Simulation summary

MACE-MPA-0+D3(BJ) (machine-learned potential) gives the (001) surface of monoclinic SrTcO3 in C2/m, monoclinic (t_film = 8.2 Å) a surface energy of 1.16 J/m². r2SCAN+rVV10 gives an atomically thin sheet of triclinic Re2SeTe3 in P-1, triclinic (1 layer thick) an ionization energy of 4.96 eV. LDA predicts that a substitutional S impurity at the O site (SO) in orthorhombic CaBiO2I in Cmcm, orthorhombic (1-in-12 replacement) (remark: doubtful: it includes the strain energy of another functional's geometry) has a substitution energy of 3.26 eV. PBEsol gives the (100) surface of Pb3Sn2S4Se in I4mm (8.3 Å film) (remark: doubtful: the cells may differ in a second way, such as a distortion that only some of them made, so their differences needn't come from the stated change) a computed smallest direct gap of 0.824 eV. r²SCAN gives a substitutional Bi impurity at the As site (BiAs) (site 1 of 3) in trigonal B6PAs3Sb2 in P3m1, trigonal (1-in-12 replacement) a lattice constant a of 3.494 Å, a lattice constant c of 17.10 Å, a mean distance from the doped site to its 4 nearest neighbours of 2.278 Å and a change in volume per atom of 1.769 %. r²SCAN predicts that the (010) surface of monoclinic LaN2 in C2/c, monoclinic (t_film = 8.2 Å) has a surface energy of 1.10 J/m². r²SCAN gives tetragonal Co2PtSi2 in P4/mbm, tetragonal a density of states within about 0.2 eV of the Fermi level of 0.556 states/eV per atom. rMS-RPBEl gives tetragonal NaPrTiO4 in P4/nmm, tetragonal a density of states within about 0.4 eV of the Fermi level of 0.462 states/eV per atom, a spin polarisation near the Fermi level of 99.23 % and a largest spin moment on one atom of 1.882 μB. r²SCAN predicts that a neutral Hf-on-Ni antisite (14-fold site) in HfNi3Ge2 in P63/mmc (36-atom cell, from the pure elements) has a formation energy of 0.51 eV. MACE-MPA-0 (machine-learned potential) predicts that the (010) surface of monoclinic Ni3Cu7 in C2/m, monoclinic (t_film = 3.5 Å) has a surface energy of 1.63 J/m². WC predicts that the (101) surface of LaNi4Zn2 in I4/mmm (11.7 Å film) has a density of states within about 0.2 eV of the Fermi level of 0.684 states/eV per atom. HSE06 gives orthorhombic Sr2Al2O5 in Ima2, orthorhombic a computed band gap of 4.66 eV. r²SCAN predicts that the (11-20) surface of hexagonal CaNbB4 in P6/mmm, hexagonal (t_film = 6.2 Å) has a mean distance to the nearest neighbour of 1.995 Å, a distance between the film's outermost nuclei of 5.650 Å and a shortest distance between two atoms of 1.666 Å. PET-OMAD-S (machine-learned potential) predicts that Ti4CSb2 in I4/mmm has a shear modulus (Hill average) of 39.34 GPa, a Young's modulus (Hill average) of 104.9 GPa, an elastic constant C11 of 180.3 GPa, an elastic constant C12 of 72.17 GPa, an elastic constant C13 of 49.60 GPa and an elastic constant C33 of 239.8 GPa. r2SCAN+D3(BJ)+SOC predicts that a neutral Sc-on-As antisite in Sc10Sb3As3 in P-62m (32-atom cell) has a density of states within about 0.4 eV of the Fermi level of 0.854 states/eV per atom. HSE06 gives the (110) surface of Ti3IrO in Cmcm (5.7 Å film) a density of states within about 0.4 eV of the Fermi level of 0.419 states/eV per atom.